Simulation summary

Crystal; Space group; System; Functional; Remark; Result
Rh₃Pt(0001) surface; P6₃/mmc, no. 194; 6.6 Å thick; LDA; -; electron work function 5.75 eV
NbCu₂Zn₃; P4/mmm, no. 123; -; r2SCAN; -; "a-axis length 2.853 angstrom; c-axis lattice parameter 9.999 angstrom"
Y₈Pt₃PSe₄; R3̄m, no. 166; neutral P-on-Pt antisite (PPt), 32-atom simulation cell; optPBE-vdW; -; density of states within about 0.4 eV of the Fermi energy 0.602 states/eV per atom
Ti₃Al; I4/mmm, no. 139; neutral Ti vacancy (VTi) (site 1 of 2), Ti-rich environment, 36 atoms per supercell; HSE06; doubtful: it includes the strain energy of another functional's geometry; defect formation enthalpy ΔH_f 2.79 eV
FeCo2; P-3m1; (10-10) surface, 10.2 Å film; r2SCAN; -; surface energy γ 2.70 J/m²
Pd₁₃In₃; Amm2, no. 38; Zn substituting for In (ZnIn) (next to 1 In and 11 Pd), 1/6 substitution; BEEF-vdW; -; density of states within about 0.4 eV of the Fermi energy 0.842 states/eV per atom
BaSb; P6̄2m, no. 189; -; r2SCAN; -; "calculated largest energy gap near the Fermi level 0.442 eV; calculated electronic gap between occupied and empty levels 0.442 eV"
MgMnBi₂S₄Br₂(010) surface; C2/m, no. 12; 7.8 Å thick; HSE06; not the ground state; CBM depth below vacuum 3.66 eV
SrMoF₆; P312, no. 149; neutral Li interstitial (Liᵢ), 24-atom simulation cell; r2SCAN+D3(BJ)-ATM; -; "net magnetic moment of the simulation cell (spin only) 7 Bohr magnetons; largest single-site spin moment (m_max) 1.488 Bohr magnetons"
In3Al4P2As5; Cm; neutral P-on-As antisite (site 4 of 5), 42-atom cell, from the pure elements; r2SCAN+D4; doubtful: it includes the strain energy of another functional's geometry; defect formation enthalpy ΔH_f -0.10 eV
RbAgInCl₆(100) surface; C2, no. 5; 10.4 Å thick; r2SCAN+D3(BJ)-ATM; -; surface energy γ 0.20 J/m²
Sr₂TiOsO₆; Fm3̄m, no. 225; F substituting for O (FO), 1/18 substitution; HISS; doubtful: the cells may be in different spin or electronic states, so their differences needn't come from the stated change; density of states within about 0.4 eV of the Fermi energy 0.115 states/eV per atom
InGaAl₃Sb₅(010) surface; Cm, no. 8; 6.6 Å thick; PBEsol; -; surface energy γ 0.60 J/m²
Mn6BGe2; P31m; -; r2SCAN+rVV10; -; "density of states within about 0.4 eV of the Fermi energy 0.484 states/eV per atom; spin polarisation in the vicinity of the Fermi level -30.03 %; largest single-site spin moment (m_max) 3.362 Bohr magnetons"
LaPdNiGe₂; P4/nmm, no. 129; -; PBEsol; -; average volume per atom 17.6 Å³ per atom
RbAg₂FeV₂O₈; P3̄, no. 147; neutral Fe interstitial (Feᵢ), 42-atom simulation cell; DD-RSH-CAM; not the ground state; "calculated electronic gap between occupied and empty levels 1.774 eV; net magnetic moment of the simulation cell (spin only) 17 Bohr magnetons; largest single-site spin moment (m_max) 4.403 Bohr magnetons"
YNi₂Cu₄; I4/mmm, no. 139; -; r2SCAN; -; density of states within about 0.2 eV of the Fermi energy 0.476 states/eV per atom
LiTiNO; Pmmn, no. 59; neutral N vacancy (VN), supercell size: 32 atoms, reference: pure elements; PBEsol; -; defect formation enthalpy ΔH_f 2.65 eV
CrIr₅; Amm2, no. 38; -; LDA; -; density of states within about 0.4 eV of the Fermi energy 0.920 states/eV per atom
Mo8P5; Pm; neutral Mo vacancy (site 3 of 8), 26-atom cell, Mo-rich; r2SCAN+SOC; doubtful: it includes the strain energy of another functional's geometry; defect formation enthalpy ΔH_f 1.62 eV
Ta2CN; P-6m2; -; r2SCAN; -; "a-axis length 2.990 angstrom; c-axis lattice parameter 22.96 angstrom"
Ba₂SrSeO₆; Fm3̄m, no. 225; -; HSE06; -; calculated E_g (direct) 4.768 eV
K₃NbSeTe₃; R3m, no. 160; -; r2SCAN; -; "calculated largest energy gap near the Fermi level 1.313 eV; calculated electronic gap between occupied and empty levels 1.313 eV"
NiMoB; P4/nbm, no. 125; -; PET-OMat-S (machine-learned potential); -; average volume per atom 10.6 Å³ per atom